Calculated properties

P-decorated Σ9 (221)[1-10] symmetric tilt grain boundary in fcc Rh, interstitial, 2.31 solute atoms per nm² by r2SCAN + Landauer transport (remark: this method missed its lab check on pure metals' clean boundaries; may not be converged) → specific resistance added to the clean boundary's 0.078 fΩ m², specific resistance 0.482 fΩ m², mean electron reflection probability 52.1 %, Landauer conductance per area 1.080 ×10¹⁵ S/m²
Mg in the core of the Σ13 (320)[001] STGB in FCC Cu, substituting for Cu, 1.45 solute atoms per nm² by PBEsol + Landauer transport (remark: the same calculation in r2SCAN missed its lab check on pure metals' clean boundaries; may not be converged) → specific resistance added to the clean boundary's 0.015 fΩ m², specific resistance 0.131 fΩ m², mean electron reflection probability 13.3 %, Landauer conductance per area 1.012 ×10¹⁵ S/m²
hcp Ru (10-12)[1-210] symmetrical tilt grain boundary containing Mo, substituting for Ru, 2.92 solute atoms per nm² by PBEsol + Landauer transport (remark: the same calculation in r2SCAN missed its lab check on pure metals' clean boundaries; may not be converged) → specific resistance added to the clean boundary's -0.007 fΩ m², specific resistance 0.537 fΩ m², mean electron reflection probability 48.2 %, Landauer conductance per area 0.8966 ×10¹⁵ S/m²
substitutional P on Al sites at the Σ3 (111)[1-10] STGB in CsCl-structured RuAl, 3.24 solute atoms per nm² by LAK + Landauer transport (remark: the same calculation in r2SCAN missed its lab check on pure metals' clean boundaries; may not be converged) → specific resistance added to the clean boundary's 0 fΩ m², specific resistance 1.52 fΩ m², mean electron reflection probability 67.9 %, Landauer conductance per area 0.4457 ×10¹⁵ S/m²